PBEsol+SOC run on Cs4RhO4 (C2/m, no. 12) finished: magnetic moment per atom = 0.33 Bohr magnetons per atom
DFT (r2SCAN) run on MgAu2CoC (P4/mmm, no. 123), in the unit cell of MgRh2CoC finished: magnetic moment per atom = 0.28 Bohr magnetons per atom